First-principles data

Compound & Space group & Functional & Perceptual lightness L* & a* (CIELAB colour) & b* value & C*$_{ab}$ \\
\hline
SrPd$_{2}$Sb$_{2}$ & P2$_{1}$/m & DFT (r2SCAN) & 76 & 3 & 34 & 34 \\
ZrNi5Al2 & I4/mmm & DFT (r2SCAN) & 82 & -2 & 4 & 5 \\